First-principles data

Calculations on Bi-doped Σ5 (210)[001] symmetric tilt grain boundary of bcc Mo (solute at the Mo site with the most free volume, 1 atom per 0.89 nm²) with DFT (r2SCAN) (remark: this method missed its lab check) yield an energy change on moving the solute from a substitutional site in bulk Mo to the segregation site of -1.48 eV.